First-principles data

r2SCAN+rVV10 gives BiSiTe3 (space group R-3) a shear modulus of 13 GPa and a modulus of elasticity in tension of 34 GPa.

r²SCAN predicts that TiPtGa (space group P63/mmc) has a shear modulus of 60 GPa and a modulus of elasticity in tension of 160 GPa.

r²SCAN gives YMnSn2 (space group C2/m) a shear modulus of 14 GPa and a modulus of elasticity in tension of 40 GPa.

r²SCAN gives Ti6GeN (space group R-3m) a shear modulus of 70 GPa and a modulus of elasticity in tension of 182 GPa.

r2SCAN+U gives Ca3Cr2Ti3O12 (space group Ia-3d) a shear modulus of 69 GPa and a modulus of elasticity in tension of 177 GPa.

r²SCAN gives Pt4Ag5 (space group I4/mmm) a shear modulus of 47 GPa and a modulus of elasticity in tension of 128 GPa.

r2SCAN+rVV10 gives AcTiO3 (space group Pm-3m) a shear modulus of 80 GPa and a modulus of elasticity in tension of 210 GPa.

r²SCAN gives kappa-Hf9Mo4B a shear modulus of 68 GPa and a modulus of elasticity in tension of 178 GPa.